Calculated properties

Calculations on Si(OEt)4 adsorbed on bare Ir(111) (not dissociated, surface concentration 0.98E14 cm-2) with r2SCAN+rVV10 yield a shortest bond from adsorbate O to surface Ir of 2.40 Å, a largest change in C-O bond length on adsorption of 0.035 Å, a largest change in Si-O bond length on adsorption of 0.029 Å and a largest change in C-H bond length on adsorption of 0.015 Å.